First-principles data

r²SCAN+rVV10 run on InAsS3 (Cm), (100) surface finished: surface energy = 0.15 J/m2
DFT (r2SCAN) run on C36 NbZn2, (11-21) facet finished: surface energy = 2.14 J/m2
DFT (r2SCAN) run on Sr2IrNbO6 (C2/m, monoclinic), (31-1) facet finished: surface energy = 1.65 J/m2
r²SCAN+rVV10 run on PbNdO (P4/nmm, tetragonal), (102) facet finished: surface energy = 0.93 J/m2
r²SCAN+rVV10 run on (HI)(I2) (P-1, triclinic), (001) facet finished: surface energy = 0.12 J/m2
DFT (r2SCAN) run on W5Mn4Ru (P4/mmm, tetragonal), (201) facet finished: surface energy = 2.70 J/m2
DFT (r2SCAN) run on Hf3TaGa2 (Fmm2, orthorhombic), (110) facet finished: surface energy = 2.21 J/m2
r²SCAN+rVV10 run on orthorhombic silicon phosphide, (010) facet finished: surface energy = 1.14 J/m2
r²SCAN+D4 run on C6O3N6 (P63/m, hexagonal), (21-30) facet finished: surface energy = 0.11 J/m2
DFT (r2SCAN) run on Dy3Ir7B2 (R-3m, rhombohedral), (10-11) facet finished: surface energy = 2.19 J/m2
r²SCAN+rVV10 run on AgAlSnSe4 (I-4, tetragonal), (110) facet finished: surface energy = 0.68 J/m2
DFT (r2SCAN) run on Li6MgI8 (Fm-3m), (210) surface finished: surface energy = 0.18 J/m2